DFT results

## LiSbSr (P63/mmc)
DFT-HSE06 results
remark: without LO-TO splitting
top optical phonon: 368 cm⁻¹